Computed values

r2SCAN predicts that La8AuSn2 (C2/m) has a C44 of 22.3 GPa, a C55 of 9.6 GPa, a C66 of 18.9 GPa, a C15 of -5.0 GPa, a C25 of 3.1 GPa and a C35 of -4.2 GPa.

r2SCAN gives alpha-PbBiVO$_5$ a C45 of 15.3 GPa, a C46 of 3.0 GPa and a C56 of 5.2 GPa.

r2SCAN predicts that orthorhombic Mn$_3$Co$_3$Ga$_2$ (Pmmm) has a C44 of 121 GPa, a C55 of 77.9 GPa and a C66 of 120 GPa.

r2SCAN gives Sc2TiNbGe2 (P-4m2) a C11 of 146 GPa, a C12 of 113 GPa, a C13 of 69.1 GPa, a C33 of 223 GPa, a C44 of 68.2 GPa and a C66 of 95.8 GPa.

r²SCAN+rVV10 predicts that rhombohedral CuScTe$_2$ (R3m) has a C11 of 93.7 GPa, a C12 of 39.0 GPa, a C13 of 43.2 GPa, a C33 of 135 GPa, a C44 of 20.5 GPa and a C14 of -4.8 GPa.

r2SCAN gives tetragonal Hf$_2$FeZn (P4/mmm) a C11 of 204 GPa, a C12 of 90.1 GPa, a C13 of 92.0 GPa, a C33 of 194 GPa, a C44 of 61.4 GPa and a C66 of 71.0 GPa.

r2SCAN gives Ba2Fe2P2N (C2/m) a C44 of 30.6 GPa, a C55 of 39.3 GPa, a C66 of 44.3 GPa, a C15 of -3.5 GPa, a C25 of 9.9 GPa and a C35 of -6.9 GPa.

r²SCAN+U predicts that Sr3Mn2FeO9 (P-3m1) has a C11 of 315 GPa, a C12 of 103 GPa, a C13 of 101 GPa, a C33 of 308 GPa, a C44 of 105 GPa and a C14 of -0.6 GPa.

r²SCAN+rVV10 predicts that orthorhombic In$_5$As$_3$S$_3$ (Pmm2) has a C44 of 14.3 GPa, a C55 of 25.7 GPa and a C66 of 4.3 GPa.

r2SCAN gives cubic Zr$_6$Pt$_7$Al$_{16}$ (Fm$\bar{3}$m) a C11 of 262 GPa, a C12 of 107 GPa and a C44 of 106 GPa.

r2SCAN gives orthorhombic LaMgAuGa$_2$ (Imm2) a C44 of 50.5 GPa, a C55 of 42.6 GPa and a C66 of 42.5 GPa.

r2SCAN gives monoclinic Ca$_2$RhGa$_2$ (C2/m) a C11 of 71.4 GPa, a C12 of 49.4 GPa, a C13 of 26.8 GPa, a C22 of 90.7 GPa, a C23 of 46.1 GPa and a C33 of 118 GPa.

r2SCAN predicts that orthorhombic TiNbSn (Cmcm) has a C11 of 179 GPa, a C12 of 104 GPa, a C13 of 107 GPa, a C22 of 220 GPa, a C23 of 78.5 GPa and a C33 of 226 GPa.

r²SCAN+rVV10 predicts that monoclinic CuCd$_2$InSe$_4$ (Cm) has a C11 of 86.6 GPa, a C12 of 40.6 GPa, a C13 of 46.3 GPa, a C22 of 81.2 GPa, a C23 of 44.7 GPa and a C33 of 75.0 GPa.

r²SCAN+U predicts that triclinic MgTi$_2$O$_4$ (P1) has a C45 of 0.4 GPa, a C46 of -0.1 GPa and a C56 of -3.3 GPa.

r2SCAN gives Ag6(TeO6)(O2) (R-3) a C11 of 55.4 GPa, a C12 of 35.5 GPa, a C13 of 42.2 GPa, a C33 of 72.4 GPa, a C44 of 16.5 GPa and a C14 of 5.4 GPa.